Calculated properties

- Ga vacancy with added H near the interface of amorphous SiO2 on amorphous InGaZnO4 (model 2), 2.4 Å into the amorphous InGaZnO4 from interface 1: HISS (remark: one site in one model; the defect moves or rebonds away from this site; includes a wider rearrangement of the stack; its depth differs with its charge; not checked against measurements) energy gain on capture of a free H atom (positive if bound) without change of the charge state -1 3.74 eV
- H-decorated O vacancy near the interface of amorphous Al2O3 on amorphous In3GaZn2O8, 0.4 Å into the amorphous Al2O3 from interface 2: hybrid DFT (HSE06) (remark: one site in one model; includes a wider rearrangement of the stack; not checked against measurements) energy gain on capture of a free H atom (positive if bound) without change of the charge state +1 3.43 eV
- near-interface Al_Ga plus H in an a-Al2O3/a-InGa3Zn2O8 stack, 0.3 Å into the amorphous InGa3Zn2O8 from interface 1: hybrid DFT (HSE06) (remark: one site in one model; not checked against measurements) binding energy of H relative to a free H atom (positive if bound), Fermi level at the VBM of amorphous InGa3Zn2O8 5.60 eV, energy gain on capture of a free H atom (positive if bound), Fermi level at the centre of the a-InGa3Zn2O8 gap 4.17 eV, energy gain on capture of a free H atom (positive if bound), Fermi level at the a-InGa3Zn2O8 conduction band minimum 2.74 eV
- H-decorated O vacancy near the interface of amorphous Al2O3 on amorphous InGaZn4O7, 1.0 Å into the amorphous InGaZn4O7 from interface 1: HISS (remark: one site in one model; a lower structure may be missing; the passivant doesn't stay bonded at the defect; includes a wider rearrangement of the stack; its depth differs with its charge; not checked against measurements) binding energy of H relative to a free H atom (positive if bound), Fermi level at the VBM of amorphous InGaZn4O7 5.25 eV, energy gain on capture of a free H atom (positive if bound), Fermi level at the centre of the a-InGaZn4O7 gap 3.55 eV
- H-decorated O vacancy near the interface of amorphous Al2O3 on amorphous InGaZnO4, 0.2 Å into the amorphous InGaZnO4 from interface 1: DFT (r2SCAN) (remark: one site in one model; a lower structure may be missing; the passivant doesn't stay bonded at the defect; its depth differs with its charge; not checked against measurements) energy gain on capture of a free H atom (positive if bound) without change of the charge state +2 1.63 eV, binding energy of H relative to a free H atom (positive if bound), Fermi level at the VBM of amorphous InGaZnO4 4.54 eV, energy gain on capture of a free H atom (positive if bound), Fermi level at the centre of the a-InGaZnO4 gap 3.78 eV, energy gain on capture of a free H atom (positive if bound), Fermi level at the a-InGaZnO4 conduction band minimum 3.03 eV
- Si dangling bond (backed by two O and one Si) with added H near the interface of SiO2 on Si(110), 1.4 Å into the amorphous SiO2 from interface 1: hybrid DFT (HSE06) (remark: one site in one model; a lower structure may be missing; this method missed its lab check) energy gain on capture of a free H atom (positive if bound) without change of the charge state 0 3.81 eV, H detachment energy to a free atom (electron chemical potential at the Si valence band top, positive if bound) 3.19 eV, binding energy relative to an isolated H atom with the Fermi level at Si midgap (positive = bound) 3.76 eV, energy gained on binding a free hydrogen atom when the Fermi level lies at the conduction band minimum of silicon 3.81 eV
- N on C's site with added H near the interface of SiO2 on 4H-SiC(11-20), 2.4 Å into the 4H-SiC from interface 1: hybrid DFT (HSE06) (remark: one site in one model; not checked against measurements) energy gain on capture of a free H atom (positive if bound) without change of the charge state +1 1.48 eV
- O vacancy–H complex near the amorphous Al2O3/bixbyite In2O3(001) interface, 7.3 Å into the bixbyite In2O3 from interface 1: HISS (remark: one site in one model; not checked against measurements) energy gain on capture of a free H atom (positive if bound) without change of the charge state +1 3.08 eV, hydrogen binding energy referenced to the isolated atom in the n-type limit (Fermi energy at the CBM of bixbyite In2O3, positive if favorable) 2.91 eV